Calculated properties

alpha-NaFeO2-type SrHfN2
functional: r²SCAN+rVV10
density: 8.63 g/cm³
energy above competing phases: 5 meV/atom
cohesive energy: 6.23 eV/atom

Bi7RhBr8 (space group P21/c)
functional: r²SCAN+rVV10
density: 7.06 g/cm³
energy above competing phases: 32 meV/atom
cohesive energy: 2.78 eV/atom

K2Sn3O7 (space group Pnma)
functional: r²SCAN
density: 5.37 g/cm³
energy above competing phases: -61 meV/atom
cohesive energy: 4.50 eV/atom

TaV3Se8 (space group P-6m2)
functional: r²SCAN+rVV10
density: 6.37 g/cm³
energy above competing phases: 29 meV/atom
cohesive energy: 4.60 eV/atom
states at Fermi level: 0.15 per eV per atom

triclinic CeHf7O16 (space group P-1)
functional: r²SCAN
density: 9.55 g/cm³
energy above competing phases: 33 meV/atom
cohesive energy: 7.67 eV/atom

ZrTaN (space group P4/nmm)
functional: r²SCAN
density: 10.95 g/cm³
energy above competing phases: 33 meV/atom
cohesive energy: 7.42 eV/atom
states at Fermi level: 0.47 per eV per atom

rhombohedral magnesium orthotellurate (space group R-3)
functional: r²SCAN+rVV10
density: 4.53 g/cm³
cohesive energy: 4.90 eV/atom
measured: density = 4.45 g/cm³ (single crystal, X-ray density, X-ray diffraction)

rhombohedral Mn5Co2 (space group R-3m)
functional: r²SCAN
density: 7.31 g/cm³
energy above competing phases: 65 meV/atom
cohesive energy: 3.79 eV/atom
states at Fermi level: 0.49 per eV per atom

Na2Bi (space group Immm)
functional: r²SCAN
density: 5.04 g/cm³
energy above competing phases: 20 meV/atom
cohesive energy: 1.93 eV/atom
states at Fermi level: 0.18 per eV per atom

cubic protactinium nitride (space group Fm-3m)
functional: r²SCAN
density: 13.46 g/cm³
energy above competing phases: -160 meV/atom
cohesive energy: 7.32 eV/atom
states at Fermi level: 0.55 per eV per atom

K2NaAlAs2 (space group Ibam)
functional: r²SCAN
density: 2.84 g/cm³
energy above competing phases: -62 meV/atom
cohesive energy: 2.75 eV/atom
measured: density = 2.85 g/cm³ (orthorhombic, X-ray density)

orthorhombic ScWSi (space group Pnma)
functional: r²SCAN+rVV10
density: 8.50 g/cm³
energy above competing phases: 15 meV/atom
cohesive energy: 6.39 eV/atom
states at Fermi level: 0.41 per eV per atom

α-potassium nitrate
functional: r²SCAN+rVV10
density: 2.26 g/cm³
energy above competing phases: 7 meV/atom
cohesive energy: 3.96 eV/atom
measured: density = 2.11 g/cm³ (orthorhombic, 298 K), cohesive energy = 1804.1 kJ/mol (enthalpy of atomisation at 298.15 K)

PtGe2Si21O48 (space group C2)
functional: r²SCAN
density: 3.00 g/cm³
energy above competing phases: 66 meV/atom
cohesive energy: 6.20 eV/atom

monoclinic PtSnO4 (space group P2/m)
functional: r²SCAN
density: 9.10 g/cm³
energy above competing phases: 27 meV/atom
cohesive energy: 4.60 eV/atom

hexagonal delafossite copper scandium oxide
functional: r²SCAN
density: 4.59 g/cm³
energy above competing phases: 12 meV/atom
cohesive energy: 5.99 eV/atom

YCoZn11 (space group C2/m)
functional: r²SCAN+rVV10
density: 7.60 g/cm³
energy above competing phases: 32 meV/atom
cohesive energy: 2.34 eV/atom
states at Fermi level: 0.36 per eV per atom

orthorhombic Sr2Rh3 (space group Cmce)
functional: r²SCAN
density: 7.16 g/cm³
energy above competing phases: 8 meV/atom
cohesive energy: 4.24 eV/atom
states at Fermi level: 0.66 per eV per atom

rhombohedral HgGa4Sb4Te (space group R3m)
functional: r²SCAN
density: 6.05 g/cm³
energy above competing phases: 8 meV/atom
cohesive energy: 2.65 eV/atom

tetragonal NbBO4 (space group I41/amd)
functional: r²SCAN
density: 5.23 g/cm³
energy above competing phases: -53 meV/atom
cohesive energy: 6.80 eV/atom
measured: density = 5.27 g/cm³ (zircon type, X-ray density)

rhombohedral TiGeO3 (space group R-3)
functional: r²SCAN+U+rVV10
density: 4.05 g/cm³
energy above competing phases: 119 meV/atom

rhombohedral CaScTi(PO4)3 (space group R3c)
functional: r²SCAN+U
density: 2.91 g/cm³
energy above competing phases: 17 meV/atom

orthorhombic YMoO3 (space group Pnma)
functional: r²SCAN+U
density: 6.25 g/cm³
energy above competing phases: -22 meV/atom

tetragonal ScNiC2 (space group P4/nmm)
functional: r²SCAN
density: 5.22 g/cm³
energy above competing phases: 18 meV/atom
cohesive energy: 6.34 eV/atom
states at Fermi level: 0.42 per eV per atom

rhombohedral Zr3TaN4 (space group R-3m)
functional: r²SCAN
density: 9.09 g/cm³
energy above competing phases: 98 meV/atom
cohesive energy: 7.21 eV/atom
states at Fermi level: 0.34 per eV per atom

orthorhombic Sr2CuF6 (space group Cmce)
functional: r²SCAN+U+rVV10
density: 4.44 g/cm³
energy above competing phases: 3 meV/atom
measured: Sr2CuF6 (P-4b2): density = 4.29 g/cm³ (powder, direct density measurement)

tetragonal BeZnGe2As4 (space group I-4)
functional: r²SCAN
density: 5.10 g/cm³
energy above competing phases: 9 meV/atom
cohesive energy: 3.29 eV/atom

orthorhombic Y2CuSi3 (space group Fmmm)
functional: r²SCAN
density: 4.83 g/cm³
energy above competing phases: -44 meV/atom
cohesive energy: 5.16 eV/atom
states at Fermi level: 0.26 per eV per atom

Sc10Sn3Sb3 (space group P-62m)
functional: r²SCAN+rVV10
density: 5.32 g/cm³
energy above competing phases: 0 meV/atom
cohesive energy: 4.70 eV/atom
states at Fermi level: 0.72 per eV per atom

tetragonal Ti3Cu2 (space group I4/mmm)
functional: r²SCAN
density: 6.10 g/cm³
energy above competing phases: 56 meV/atom
cohesive energy: 4.44 eV/atom
states at Fermi level: 1.11 per eV per atom

hexagonal Hf4GaAlC2 (space group P-6m2)
functional: r²SCAN
density: 10.58 g/cm³
energy above competing phases: 27 meV/atom
cohesive energy: 6.70 eV/atom
states at Fermi level: 0.27 per eV per atom

Y5Ga3 (space group P63/mcm)
functional: r²SCAN+rVV10
density: 5.17 g/cm³
energy above competing phases: 34 meV/atom
cohesive energy: 4.44 eV/atom
states at Fermi level: 0.90 per eV per atom